Computed values

Rb₁₀MnGa₉O₂₀(OH)₄ (space group P1)
functional: r2SCAN+rVV10
magnetic moment: 0.00 μB per atom

T′-La2CuO4 (space group I4/mmm)
functional: HSE06 hybrid DFT
theoretical VBM–CBM gap: 2.23 eV

ReTc3 (space group Pm-3n)
functional: DFT (PBEsol)
mass per unit volume: 13.85 g cm⁻³
energy relative to the most stable decomposition products: 124 meV per atom
total DOS at the Fermi energy: 1.43 per eV per atom

Ag₃Zn₃Sn₂S₆ (space group I-43m)
functional: r2SCAN+rVV10
magnetic moment: 0.00 μB per atom

antiperovskite Mn3PtN (space group Pm-3m), (310) surface
functional: r2SCAN meta-GGA
E_vac − EF: 3.99 eV

Nb₃Mn₃BeSi₂ (space group P-62m)
functional: r2SCAN meta-GGA
mass per unit volume: 6.62 g cm⁻³
energy relative to the most stable decomposition products: 11 meV per atom
cohesive energy (E_coh): 5.16 eV/atom
total DOS at the Fermi energy: 0.28 per eV per atom

AlPO₄ (space group Imma)
functional: r2SCAN meta-GGA
mass per unit volume: 3.75 g cm⁻³
energy relative to the most stable decomposition products: 225 meV per atom
cohesive energy (E_coh): 5.69 eV/atom
experiment: AlPO4 (trigonal, P3121): density = 2.566 g/cm³ (293 K)

MnRh₃Sb₄ (space group Pmc2₁)
functional: r2SCAN+rVV10
mass per unit volume: 8.98 g cm⁻³
energy relative to the most stable decomposition products: 83 meV per atom
cohesive energy (E_coh): 4.45 eV/atom
total DOS at the Fermi energy: 0.42 per eV per atom

Li₂MgAs₂ (space group Cmc2₁)
functional: r2SCAN+rVV10
ΔHf: -0.64 eV/atom

Mn2IrPtAlSi (space group P21/m)
functional: DFT-LDA
spin-spiral twist rate from the generalised Bloch theorem: 0 ° per nm

CdZn₃As₂I₂ (space group C2), light: lamp, lifetime: 1, gap: HSE06, bands: semilocal
functional: AMSET (on r2SCAN's bands)
electron drift mobility in the PV cell: 167.6 cm² V⁻¹ s⁻¹
hole mobility (μh) of the cell's absorber: 16.5 cm² V⁻¹ s⁻¹

NiMnS₂ (space group P-6m2)
functional: r2SCAN+rVV10
cell volume per atom: 15.2 Å3/atom